First-principles data

Ta2CS2 (space group No. 194) | r2SCAN, for the best-conducting or the mean polarisation | lowest plasmon energy (best-conducting or mean polarization) 0.58 eV
Au2Ca (space group No. 191) | r2SCAN+rVV10, for the best-conducting or the mean polarisation | lowest plasmon energy (best-conducting or mean polarization) 8.42 eV
Sn3Ca (space group No. 221) | r2SCAN, for the best-conducting or the mean polarisation | lowest plasmon energy (best-conducting or mean polarization) 13.42 eV
Li6Al2Sn (space group P-3m1) | r2SCAN, for the best-conducting or the mean polarisation (remark: above a zero of ε1 at 1.02 eV that is too damped to count) | lowest plasmon energy (best-conducting or mean polarization) 12.43 eV
GaPtCa (space group No. 62) | r2SCAN, for the best-conducting or the mean polarisation | lowest plasmon energy (best-conducting or mean polarization) 12.96 eV
CuTiSi (space group No. 62) | r2SCAN+rVV10, for the best-conducting or the mean polarisation | lowest plasmon energy (best-conducting or mean polarization) 18.87 eV
In3MgLi2 (space group No. 51), wavelength: 200, thickness: 10 | r2SCAN, for the best-conducting or the mean polarisation | lowest plasmon energy (best-conducting or mean polarization) 11.52 eV
GaPdMg2 (space group No. 194), wavelength: 633, thickness: 10 | PBEsol, for the best-conducting or the mean polarisation | lowest plasmon energy (best-conducting or mean polarization) 13.56 eV
fluorite-type CoSi2 (space group Fm-3m), wavelength: 633, thickness: 10 | PBEsol, for the best-conducting or the mean polarisation (remark: above a zero of ε1 at 1.78 eV that is too damped to count) | lowest plasmon energy (best-conducting or mean polarization) 20.43 eV
Cd2Hg (space group No. 139) | r2SCAN, for the best-conducting or the mean polarisation | lowest plasmon energy (best-conducting or mean polarization) 7.38 eV
Cu4KSe3 (space group No. 123) | r2SCAN+rVV10, for the best-conducting or the mean polarisation | lowest plasmon energy (best-conducting or mean polarization) 1.13 eV
YCCl (space group No. 12), wavelength: 633, thickness: 10 | r2SCAN+rVV10, for the best-conducting or the mean polarisation | lowest plasmon energy (best-conducting or mean polarization) 2.55 eV